Calculated properties

adsorbed Al(CH₃) on the (111) surface of nickel, periodic surface cell of 0.85 square nanometres by rev-vdW-DF2 (remark: not checked against measurements; the surface itself rearranges; at best metastable in rev-vdW-DF2) => integral formation energy per adsorbate at 13.0 nm⁻², Al(s)/CH₄(g)/H₂(g) references 0.14 eV
WC (tungsten monocarbide) (#187), Ag diffusing by the vacancy mechanism, on the W sublattice, in a pair with one W vacancy by r²SCAN => net atomic charge of Ag from Bader analysis, lowest-energy state 0.35 e, magnetic moment of Ag in the lowest-energy state 0.0 μ_B, relaxation volume in the lowest-energy state 1.2 Å3, shortest Ag–C interatomic distance in the most stable configuration 2.21 Å
t-Hf₀.₅Zr₀.₅O₂:Dy (P42/nmc) with 6.25% Dy on the cation sublattice and 1.56% charge-compensating V_O on the O sublattice, 0 GPa, Hf₁₅Zr₁₅Dy₂O₆₃ quasirandom supercell, single configuration by r2SCAN+rVV10 => mass density ρ 8.348 g/cm^3, ω_eff of the polar phonons 200 cm^-1
gas-phase dissociation AlH2(NMe2) → AlH(NMe2) + H by CCSD(T)//ωB97X-D3(BJ) (remark: not checked against measurements) => bond dissociation energy (BDE) at 0 K 3.65 eV
MoOF₃(a) → MoOF₂(a) + F(a) on the Mo(110) surface with a preadsorbed oxygen density of 10.7 atoms/nm², periodic surface cell of 1.12 square nanometres by harmonic transition-state theory on rev-vdW-DF2 (remark: this method missed its lab check on clean surfaces' barriers; the layer rearranges into a higher form than its reference, and a lower one may exist; the layer has a lower arrangement that the search missed) => log10 k_fwd (s⁻¹) at 200 °C 4.4, log10 k_fwd (s⁻¹) at 300 °C 5.9, log10 k_fwd (s⁻¹) at 400 °C 6.9
gas-phase dissociative ionization e⁻ + Te(OH)(OEt) → Te(OH) + OEt⁺ (rearranged) + 2 e⁻ by CCSD(T)//ωB97X-D3(BJ) (remark: not checked against measurements) => thermochemical onset at 0 K 8.77 eV
a-InGaZnO₄ at a low density of 5.24 g/cm³, O atom (bonded to 1 In, 1 Ga and 1 Zn; 3.82 Å from the defect) at interstitial H (charge +1; as a hydroxyl; nearest metals Zn at 2.4 Å, In at 2.5 Å, In at 2.7 Å, In at 2.7 Å and Zn at 3.6 Å) by r²SCAN (remark: not checked against measurements; a learned potential made the glass; without the cell's charged background, about 0.2 eV higher per unit of positive charge; with the core hole its sign may differ) => initial-state chemical shift of the O 1s binding energy from its mean in the defect-free film 0.02 eV, initial-state ΔBE(O 1s) vs. the same atom without the defect 0.20 eV
Si vacancy near the interface of SiO2 on Si(001) under 1.5% biaxial compression, site coordinated to 4 Si in the Si layer, 2.1 Å from interface 1, Fermi level at the top of the Si valence band, with respect to elemental Si by r²SCAN (remark: one site in one model; not converged with the cell's size; not checked against measurements) => E_form(q = +2) 2.62 eV
the gas-phase dissociative electron attachment e⁻ + IrFCl2 → IrCl2⁻ + F by CCSD(T)//ωB97X-D3(BJ) (remark: not checked against measurements) => thermochemical onset at 0 K 0.09 eV
O vacancy with added 2 F near the interface of HfO2 on Si(001), 0.3 Å into the amorphous HfO2 from interface 1, the upper (001) face of Si against HfO2 by r²SCAN (remark: one site in one model; the defect moves or rebonds away from this site; a nearby site is lower; not checked against measurements) => binding energy (positive if bound) relative to 2 separate atoms of interstitial F 6.0 Å into the amorphous HfO2 (Fermi level at the VBM of Si) 2.36 eV, binding energy (positive if bound) relative to 2 separate atoms of interstitial F 6.0 Å into the amorphous HfO2 (Fermi level at mid-gap of Si) 1.61 eV, binding energy (positive if bound) relative to 2 separate atoms of interstitial F 6.0 Å into the amorphous HfO2 (Fermi level at the CBM of Si) 0.85 eV
the gas-phase dissociative ionization e⁻ + Hf(OiPr)2 → Hf(OiPr) + OiPr⁺ (rearranged) + 2 e⁻ by PBE0-D3(BJ)//ωB97X-D3(BJ) (remark: not checked against measurements) => thermochemical onset at 0 K 10.72 eV
wurtzite-type GaN with magnesium substituted on 25% and molybdenum on 8.33% of the cation sites, 0 GPa, Ga₃₂Mg₁₂Mo₄N₄₈ quasirandom supercell, single configuration by r2SCAN+rVV10 (remark: this method missed its lab check; the gap is narrow, which makes responses unsure) => in-plane optical dielectric constant (perpendicular to c) 6.26, ε_∞,∥ 6.42
amorphous Si3N4 with 4.3 NH2 and 4.3 NH per nm², carrying the product of N-H* + WF6 → N-WF5* + HF, reaction WF5* + H2 → WHF4* + HF, 1.16 nm² cell, gas at 10 Pa by transition-state theory on optB88-vdW//r2SCAN+rVV10 (remark: not checked against measurements; its edge-sharing tetrahedra may be unusually reactive; one patch of a glass that a learned potential made; the precursor's own reaction is doubtful; the products lie above the transition state; the slab has a lower form) => k_B T² d ln k/dT for the reaction from the adsorbed state at 250 °C 0.97 eV, log10 of the surface reaction rate constant relative to the adsorbed state, k in s⁻¹, T = 250 °C 0.5, log10 of the fraction of impinging molecules that react at 250 °C -15.6
t-ZrO₂:Zn (P42/nmc) with 3.12% Zn on the cation sublattice and 1.56% charge-compensating V_O on the O sublattice, epitaxial constraint: polar phase (111), biaxial strain -2%, orientation of lowest energy for this phase, 1 SQS, Zr₃₁ZnO₆₃ by r2SCAN+rVV10 (remark: not checked against measurements) => average high-frequency dielectric constant ε_∞ 5.04
m-hafnium dioxide, F_O–V_O center, O sites: CN = 3 to Hf, d_avg = 2.08 Å, and CN = 3 to Hf, d_avg = 2.08 Å, M = 1 μB (q = +2), 0 μB (q = +1), metastable at q = +1 by HISS + one-dimensional multiphonon theory with HSE06 coupling (remark: the pair isn't bound at some charges; other routes probably dominate; such values missed their lab check badly, and real capture can be far faster) => electron capture cross-section σ_n at 300 K via direct multiphonon emission, defect charge q = +2 before capture 1.3e-17 cm²
gas-phase dissociative electron attachment e⁻ + ZnMeEt → ZnMe + C2H5⁻ by PBE0-D3(BJ)//ωB97X-D3(BJ) (remark: not checked against measurements) => thermochemical onset at 0 K 3.13 eV
complex formation in water (S₂O₃²⁻ + [Ga(H₂O)₆]³⁺ ⇌ [Ga(S₂O₃)(H₂O)₅]⁺ + H₂O), ligand, in any protonation state: thiosulfate by ωB97M-V/SMD//B3LYP-D4 with 12 explicit outer waters (remark: this method missed its lab check; the method's mean absolute error on like measurements is 1.8 log units) => binding constant expressed as log10 K at 25 °C -0.4, standard Gibbs free energy of reaction at 25 °C 2.1 kJ mol⁻¹
cubic gallium(III) arsenide, point defect Hᵢ, charge -1, C3v symmetry, local vibrational mode: the highest of 2, mainly a stretch of Ga-H by r²SCAN => harm. freq. 1512 cm^-1, harmonic vibrational frequency (64-site supercell, single k-point) 1493 cm^-1, ω_harm (defect H → D) 1075 cm^-1
RuH₂(PF₃)₂(a) → RuH₂(PF₃)(a) + PF₃(a) on the (110) face of CsCl-prototype RuSi terminated by both Ru and Si by harmonic transition-state theory on r2SCAN+rVV10//rev-vdW-DF2 (remark: the same calculation in rev-vdW-DF2 missed its lab check on barriers; the barrier may be too low, as DFT didn't follow the whole path) => log10 k_fwd (s⁻¹) at 200 °C 0.8, log10 k_fwd (s⁻¹) at 300 °C 2.8, log10 k_fwd (s⁻¹) at 400 °C 4.2, common logarithm of the rate constant of the back reaction in s⁻¹ per site, at 300 °C and unit coverages 3.1
gaseous Mn(OH), name: hydroxomanganese by ωB97M-V//ωB97X-D3(BJ) => Mn 4s component of the MO hosting the attached electron after geometry relaxation of the anion 80 %, Mn 3d component of the MO hosting the attached electron after geometry relaxation of the anion 6 %, fraction of the relaxed anion's excess-electron orbital outside the occupied free-atom shells 11 %, r.m.s. radius of the attached electron's orbital in the geometry-optimised anion 2.4 Å
gas-phase protolysis MoCp(CO)2(NO) + N2H4 → Mo(NH2NH)(CO)2(NO) + CpH by r2SCAN-D4//ωB97X-D3(BJ) (remark: the same calculation in ωB97M-V missed its lab check on transition metals' reaction enthalpies) => enthalpy of reaction at 298 K 118.2 kJ mol⁻¹
Σ75 (7-51)[11-2] symmetric tilt grain boundary in diamond-cubic Si by HSE (remark: not checked against measurements) => work of separation (W_sep) 2.99 J/m²
clean (110) facet of W, reaction [C4H10O3P]* + MoOCl4 → Cl* + [C4H10O3P]MoOCl3* at a full inhibitor layer of butylphosphonic acid (bound by BuPO3H2 → PC4H10O3* + ½ H2; 5.4 per nm²), less one molecule per cell,, 1.48 nm² periodic slab model by rev-vdW-DF2//r2SCAN+rVV10 (remark: not checked against measurements; from a constrained structure, not a true saddle; the reference layer relaxed to a lower form) => transition-state energy relative to the separated reactants -1.10 eV
a-SiO₂ surface, OH coverage 4.1 nm⁻², reaction O-SiHMe2* + H2O → O-SiMe2(OH)* + H2 (co-reactant's ligand exchange; following O-H* + SiH2Me2 → O-SiHMe2* + H2; the grafted Si is bonded to one O of the surface), 1.45 nm² simulation cell by HSE06-D3(BJ)//r2SCAN+rVV10 (remark: not checked against measurements; one patch of a glass that a learned potential made) => E_ads before reaction (negative = bound) -0.48 eV, E(separated products) − E(separated reactants) -1.17 eV, reaction energy ΔE, separated reactants → separated products, at the most favorable site found -1.24 eV, energy of the adsorbed products relative to the separated reactants, before desorption -1.23 eV, energy of desorption of the gaseous product 0.06 eV